Simulation summary

With DFT (PBEsol), we obtain for LuScSi2 (space group Amm2) an enthalpy of formation of -0.88 eV atom⁻¹.

Calculations on Nb4Co3 (space group P6/mmm) with hybrid DFT (HSE06) yield an enthalpy of formation of 0.17 eV atom⁻¹.

With RPA@r2SCAN, we obtain for ZnPd2Ag (space group Fm-3m) an enthalpy of formation of -0.34 eV atom⁻¹.

Calculations on Pt2Ag (space group Cmmm) with RPA@r2SCAN yield an enthalpy of formation of 0.06 eV atom⁻¹.

With PET-OMAD-S (machine-learned potential), we obtain for ordered Mo3Sn0.5Si0.5 (space group P4/mmm) an enthalpy of formation of 0.10 eV atom⁻¹.

With DFT (r2SCAN), we obtain for Sn5Se5S (space group Cm) an enthalpy of formation of -0.40 eV atom⁻¹.

With hybrid DFT (HSE06), we obtain for BaZn2Bi2 (space group P-3m1) (remark: doubtful: it includes the strain energy of another functional's geometry) an enthalpy of formation of -0.47 eV atom⁻¹.

Calculations on LaRu2In2B (space group P4/mmm) with DFT-LDA (remark: doubtful: it includes the strain energy of another functional's geometry) yield an enthalpy of formation of -0.36 eV atom⁻¹.

Calculations on Ti2MoS4Se2 (space group P3m1) with hybrid DFT (HSE06) (remark: doubtful: it includes the strain energy of another functional's geometry) yield an enthalpy of formation of -1.09 eV atom⁻¹.

Calculations on HfTi2SiC4 (space group P3m1) with AM05 (remark: doubtful: it includes the strain energy of another functional's geometry) yield an enthalpy of formation of -0.14 eV atom⁻¹.

Calculations on CdPb3Se2Te2 (space group R3m) with SevenNet-0 (machine-learned potential) yield an enthalpy of formation of -0.48 eV atom⁻¹.

With hybrid DFT (HSE06), we obtain for ordered Cs1.5K1.5As (space group R-3m) an enthalpy of formation of -0.18 eV atom⁻¹.